Calculated properties

1. amorphous InGaZnO4 quenched at 3 K/ps, In atom (neighbours O at 2.10, 2.11, 2.19, 2.26, 2.32 and 2.51 Å; nearest metal Ga at 3.22 Å; 4.41 Å from the defect) at interstitial H (charge 0; as H on metal; nearest metals Zn at 1.7 Å, Zn at 1.8 Å, Ga at 2.9 Å, Zn at 3.4 Å and Zn at 3.5 Å): HSE06 on r2SCAN geometries (remark: a learned potential made the glass; this method's Ga and In couplings were 30 to 70% too small in two measured radicals; the isotropic part lacks core polarization; this form is never the stable one in HSE06) isotropic ¹¹⁵In hyperfine coupling -87.8 MHz, principal ¹¹⁵In hyperfine value (smallest in size) -82.7 MHz, principal ¹¹⁵In hyperfine value (middle in size) -89.8 MHz, principal ¹¹⁵In hyperfine value (largest in size) -91.0 MHz
2. non-crystalline In-Zn oxide of metal composition In:Zn = 1:1, In atom (neighbours O at 2.09, 2.11, 2.18 and 2.53 Å; nearest metal Zn at 3.16 Å; 2.14 Å from the defect) with the most spin in its sphere at an O vacancy (charge +1; the missing O was bonded to 3 In and 1 Zn; nearest metals In at 2.1 Å, In at 2.5 Å, Zn at 2.6 Å, In at 2.9 Å and Zn at 3.4 Å): r²SCAN (remark: not checked against measurements; a learned potential made the glass; it may ionize in a larger cell; this method's Ga and In couplings were 30 to 70% too small in two measured radicals; the isotropic part lacks core polarization; this form is never the stable one in HSE06) isotropic ¹¹⁵In hyperfine coupling 4023 MHz, principal ¹¹⁵In hyperfine value (smallest in size) 3949 MHz, principal ¹¹⁵In hyperfine value (middle in size) 3952 MHz, principal ¹¹⁵In hyperfine value (largest in size) 4168 MHz
3. non-crystalline In-Zn oxide of metal composition In:Zn = 1:3, In atom (neighbours O at 2.07, 2.11, 2.18 and 2.21 Å; nearest metal Zn at 3.12 Å; 1.87 Å from the defect) with the most spin in its sphere at an O vacancy (charge +1; the missing O was bonded to 1 In and 3 Zn; nearest metals In at 1.9 Å, Zn at 2.2 Å, Zn at 2.5 Å, Zn at 2.5 Å and In at 3.3 Å): LAK on r2SCAN geometries (remark: not checked against measurements; a learned potential made the glass; it may ionize in a larger cell; the isotropic part lacks core polarization; this form is never the stable one in HSE06) isotropic ¹¹⁵In hyperfine coupling 3198 MHz, principal ¹¹⁵In hyperfine value (smallest in size) 3124 MHz, principal ¹¹⁵In hyperfine value (middle in size) 3130 MHz, principal ¹¹⁵In hyperfine value (largest in size) 3338 MHz
4. a-In–Ga–Zn–O with cation ratio In:Ga:Zn = 2:1:2, In atom (neighbours O at 2.13, 2.13, 2.16, 2.21, 2.21 and 2.42 Å; nearest metal In at 3.16 Å; 4.59 Å from the defect) at an O vacancy (charge +1; the missing O was bonded to 1 In, 1 Ga and 1 Zn; nearest metals Zn at 1.8 Å, In at 1.9 Å, Ga at 2.4 Å, Zn at 3.0 Å and In at 3.3 Å): LAK on r2SCAN geometries (remark: not checked against measurements; a learned potential made the glass; the isotropic part lacks core polarization; this form is never the stable one in HSE06) isotropic ¹¹⁵In hyperfine coupling 53.3 MHz, principal ¹¹⁵In hyperfine value (smallest in size) 51.4 MHz, principal ¹¹⁵In hyperfine value (middle in size) 51.6 MHz, principal ¹¹⁵In hyperfine value (largest in size) 57.1 MHz
5. a-In–Ga–Zn–O with cation ratio In:Ga:Zn = 2:1:3, In atom (neighbours O at 2.07, 2.12, 2.24, 2.25, 2.28 and 2.34 Å; nearest metal Zn at 3.00 Å; 3.44 Å from the defect) at interstitial H (charge 0; as H on metal; nearest metals Zn at 1.7 Å, Zn at 1.7 Å, Zn at 2.6 Å, Zn at 2.8 Å and Zn at 3.1 Å): r²SCAN (remark: a learned potential made the glass; this method's Ga and In couplings were 30 to 70% too small in two measured radicals; the isotropic part lacks core polarization; this form is never the stable one in HSE06) isotropic ¹¹⁵In hyperfine coupling -31.7 MHz, principal ¹¹⁵In hyperfine value (smallest in size) -30.9 MHz, principal ¹¹⁵In hyperfine value (middle in size) -31.8 MHz, principal ¹¹⁵In hyperfine value (largest in size) -32.4 MHz
6. non-crystalline In-Zn oxide of metal composition In:Zn = 1:5, In atom (neighbours O at 2.07, 2.07, 2.15 and 2.19 Å; H at 2.00 Å; nearest metal Zn at 3.03 Å; 2.0 Å from the defect) at an O vacancy holding one H (charge 0; as H on metal; the missing O was bonded to 2 In and 1 Zn; nearest metals In at 2.3 Å, Zn at 2.5 Å, Zn at 2.6 Å, In at 2.7 Å and In at 2.8 Å): LAK on r2SCAN geometries (remark: not checked against measurements; a learned potential made the glass; the structure isn't a minimum in HSE06; the isotropic part lacks core polarization; this form is never the stable one in HSE06) isotropic ¹¹⁵In hyperfine coupling 43.0 MHz, principal ¹¹⁵In hyperfine value (smallest in size) 36.9 MHz, principal ¹¹⁵In hyperfine value (middle in size) 37.4 MHz, principal ¹¹⁵In hyperfine value (largest in size) 54.9 MHz
7. a-In–Ga–Zn–O with cation ratio In:Ga:Zn = 4:1:1, In atom (neighbours O at 2.15, 2.18, 2.19, 2.23, 2.23 and 2.32 Å; nearest metal Zn at 3.15 Å; 3.06 Å from the defect) at interstitial H (charge 0; as H on metal; nearest metals Zn at 2.0 Å, In at 2.2 Å, Zn at 2.6 Å, In at 2.8 Å and In at 3.1 Å): HSE06 on r2SCAN geometries (remark: a learned potential made the glass; the structure isn't a minimum in HSE06; this method's Ga and In couplings were 30 to 70% too small in two measured radicals; the isotropic part lacks core polarization; this form is never the stable one in HSE06) isotropic ¹¹⁵In hyperfine coupling -31.7 MHz, principal ¹¹⁵In hyperfine value (smallest in size) -30.8 MHz, principal ¹¹⁵In hyperfine value (middle in size) -31.7 MHz, principal ¹¹⁵In hyperfine value (largest in size) -32.4 MHz
8. non-crystalline In-Ga oxide of metal composition In:Ga = 1:1, In atom (neighbours O at 2.05, 2.06, 2.16, 2.25 and 2.42 Å; nearest metal Ga at 3.04 Å; 2.44 Å from the defect) at an O vacancy (charge +1; the missing O was bonded to 3 In; nearest metals In at 2.0 Å, In at 2.0 Å, In at 2.4 Å, Ga at 3.2 Å and In at 3.5 Å): r²SCAN (remark: not checked against measurements; a learned potential made the glass; this method's Ga and In couplings were 30 to 70% too small in two measured radicals; the isotropic part lacks core polarization; this form is never the stable one in HSE06) isotropic ¹¹⁵In hyperfine coupling 230 MHz, principal ¹¹⁵In hyperfine value (smallest in size) 225 MHz, principal ¹¹⁵In hyperfine value (middle in size) 227 MHz, principal ¹¹⁵In hyperfine value (largest in size) 240 MHz
9. a-In–Ga–Zn–O with cation ratio In:Ga:Zn = 3:1:1, In atom (neighbours O at 2.08, 2.11, 2.13 and 2.16 Å; nearest metal Zn at 3.13 Å; 2.22 Å from the defect) with the most spin in its sphere at an O vacancy (charge +1; the missing O was bonded to 3 In and 1 Ga; nearest metals Ga at 1.7 Å, In at 2.2 Å, In at 2.5 Å, In at 2.9 Å and In at 3.4 Å): r²SCAN (remark: not checked against measurements; a learned potential made the glass; this method's Ga and In couplings were 30 to 70% too small in two measured radicals; the isotropic part lacks core polarization; this form is never the stable one in HSE06) isotropic ¹¹⁵In hyperfine coupling 1911 MHz, principal ¹¹⁵In hyperfine value (smallest in size) 1847 MHz, principal ¹¹⁵In hyperfine value (middle in size) 1851 MHz, principal ¹¹⁵In hyperfine value (largest in size) 2034 MHz
10. non-crystalline In-Zn oxide of metal composition In:Zn = 2:1, In atom (neighbours O at 2.12, 2.15, 2.19, 2.20 and 2.25 Å; nearest metal In at 3.17 Å; 4.87 Å from the defect) at an O vacancy (charge +1; the missing O was bonded to 3 In; nearest metals In at 1.9 Å, In at 2.1 Å, In at 2.2 Å, Zn at 3.5 Å and Zn at 3.6 Å): r²SCAN (remark: not checked against measurements; a learned potential made the glass; the structure isn't a minimum in HSE06; it may ionize in a larger cell; this method's Ga and In couplings were 30 to 70% too small in two measured radicals; the isotropic part lacks core polarization; this form is never the stable one in HSE06) isotropic ¹¹⁵In hyperfine coupling 96.2 MHz, principal ¹¹⁵In hyperfine value (smallest in size) 94.3 MHz, principal ¹¹⁵In hyperfine value (middle in size) 94.8 MHz, principal ¹¹⁵In hyperfine value (largest in size) 99.4 MHz
11. a-In–Ga–Zn–O with cation ratio In:Ga:Zn = 1:1:2, In atom (neighbours O at 2.12, 2.13, 2.17, 2.27 and 2.34 Å; nearest metal Ga at 3.02 Å; 2.17 Å from the defect) with the most spin in its sphere at an O vacancy (charge +1; the missing O was bonded to 2 In and 2 Zn; nearest metals Zn at 1.8 Å, In at 2.2 Å, In at 2.5 Å, Zn at 2.6 Å and Ga at 3.3 Å): LAK on r2SCAN geometries (remark: not checked against measurements; a learned potential made the glass; the isotropic part lacks core polarization; this form is never the stable one in HSE06) isotropic ¹¹⁵In hyperfine coupling 1192 MHz, principal ¹¹⁵In hyperfine value (smallest in size) 1139 MHz, principal ¹¹⁵In hyperfine value (middle in size) 1139 MHz, principal ¹¹⁵In hyperfine value (largest in size) 1298 MHz
12. a-In–Ga–Zn–O with cation ratio In:Ga:Zn = 2:3:1, In atom (neighbours O at 2.08, 2.11, 2.18, 2.18 and 2.49 Å; nearest metal Ga at 3.20 Å; 5.49 Å from the defect) at an O vacancy (charge +1; the missing O was bonded to 1 In and 2 Ga; nearest metals Ga at 1.8 Å, In at 2.1 Å, Ga at 2.6 Å, Ga at 3.4 Å and Ga at 3.7 Å): r²SCAN (remark: not checked against measurements; a learned potential made the glass; this method's Ga and In couplings were 30 to 70% too small in two measured radicals; the isotropic part lacks core polarization; this form is never the stable one in HSE06) isotropic ¹¹⁵In hyperfine coupling 57.6 MHz, principal ¹¹⁵In hyperfine value (smallest in size) 56.8 MHz, principal ¹¹⁵In hyperfine value (middle in size) 57.0 MHz, principal ¹¹⁵In hyperfine value (largest in size) 58.9 MHz
13. a-In–Ga–Zn–O with cation ratio In:Ga:Zn = 1:3:2, In atom (neighbours O at 2.06, 2.07, 2.14, 2.16 and 2.34 Å; nearest metal In at 3.34 Å; 3.65 Å from the defect) at an O vacancy holding one H (charge 0; as H on metal; the missing O was bonded to 2 Ga and 1 Zn; nearest metals Ga at 1.7 Å, Zn at 1.9 Å, Ga at 1.9 Å, Ga at 2.9 Å and Zn at 3.5 Å): r²SCAN (remark: not checked against measurements; a learned potential made the glass; this method's Ga and In couplings were 30 to 70% too small in two measured radicals; the isotropic part lacks core polarization; this form is never the stable one in HSE06) isotropic ¹¹⁵In hyperfine coupling 50.8 MHz, principal ¹¹⁵In hyperfine value (smallest in size) 49.5 MHz, principal ¹¹⁵In hyperfine value (middle in size) 49.9 MHz, principal ¹¹⁵In hyperfine value (largest in size) 53.0 MHz
14. amorphous In-Ga oxide (In:Ga = 2:1), In atom (neighbours O at 2.08, 2.12, 2.17, 2.21 and 2.42 Å; nearest metal In at 3.18 Å; 2.01 Å from the defect) at an O vacancy (charge +1; the missing O was bonded to 2 In and 1 Ga; nearest metals Ga at 1.9 Å, In at 2.0 Å, In at 2.7 Å, In at 3.3 Å and In at 3.5 Å): LAK on r2SCAN geometries (remark: not checked against measurements; a learned potential made the glass; it may ionize in a larger cell; the isotropic part lacks core polarization; this form is never the stable one in HSE06) isotropic ¹¹⁵In hyperfine coupling 902 MHz, principal ¹¹⁵In hyperfine value (smallest in size) 858 MHz, principal ¹¹⁵In hyperfine value (middle in size) 861 MHz, principal ¹¹⁵In hyperfine value (largest in size) 987 MHz
15. amorphous In-Ga oxide (In:Ga = 1:2), In atom (neighbours O at 2.05, 2.05, 2.13, 2.19 and 2.23 Å; nearest metal Ga at 3.11 Å; 4.66 Å from the defect) at an O vacancy (charge +1; the missing O was bonded to 3 Ga; nearest metals Ga at 1.8 Å, Ga at 2.3 Å, Ga at 2.7 Å, Ga at 2.9 Å and Ga at 3.0 Å): LAK on r2SCAN geometries (remark: not checked against measurements; a learned potential made the glass; it may ionize in a larger cell; the isotropic part lacks core polarization; this form is never the stable one in HSE06) isotropic ¹¹⁵In hyperfine coupling 119 MHz, principal ¹¹⁵In hyperfine value (smallest in size) 116 MHz, principal ¹¹⁵In hyperfine value (middle in size) 117 MHz, principal ¹¹⁵In hyperfine value (largest in size) 124 MHz
16. a-In–Ga–Zn–O with cation ratio In:Ga:Zn = 5:1:3, In atom (neighbours O at 2.10, 2.18, 2.19, 2.20, 2.24 and 2.35 Å; nearest metal In at 3.12 Å; 2.69 Å from the defect) at interstitial H (charge 0; as H on metal; nearest metals Zn at 1.8 Å, In at 2.0 Å, In at 2.7 Å, Zn at 2.9 Å and Zn at 3.6 Å): LAK on r2SCAN geometries (remark: a learned potential made the glass; the structure isn't a minimum in HSE06; the isotropic part lacks core polarization; this form is never the stable one in HSE06) isotropic ¹¹⁵In hyperfine coupling -63.7 MHz, principal ¹¹⁵In hyperfine value (smallest in size) -62.2 MHz, principal ¹¹⁵In hyperfine value (middle in size) -63.9 MHz, principal ¹¹⁵In hyperfine value (largest in size) -65.1 MHz